Computed values

| formula | system | functional | remark | result |
|---|---|---|---|---|
| rutile (TiO2) | Ta_Ti defect, charge 0, spin 1/2, about C2v symmetry, nucleus: Ti with 6 O at 2.00 to 2.03 Å, with the most spin | DD-PBE0 on HSE06 geometries | hardly checked against measurements for such a metal; the defect's images may have set the spin's place; the orbital term is left out, and may be large | A_dip(⁴⁷Ti) (A∥ = A_iso + 2A_dip) 10.3 MHz |
| the reaction Co(EtCp)2(g) + 5 CH3CH(CH3)OH(g) → Co(s) + 5 CH3C(CH3)O(g) + 7 C2H4(g) | - | ωB97M(2) with measured sublimation enthalpies | the same calculation in ωB97M-V missed its lab check | reaction enthalpy ΔH at T = 298 K 6.41 eV |
| baddeleyite-type HfO2 | Al_Hf-Cu_i pair, charge +3, spin 1/2, about C1 symmetry, nucleus: Hf with 7 O at 2.02 to 2.21 Å, 2.18 Å from the atom with the most spin | PBEsol on HSE06 geometries | - | Voronoi atomic spin population ρ -0.008 electrons |
| fluorinated (111) facet of bixbyite In2O3 carrying 3.4 F per square nanometre | reaction In* + 3 F* + PEt3(g) → In vacancy + InF3(PEt3)(g) at a top In atom (originally bonded to 3 O and 3 F), in-plane supercell area: 1.78 nm2 | RPBE//r²SCAN+rVV10 | not checked against measurements | overall energy of reaction per atom etched 2.49 eV |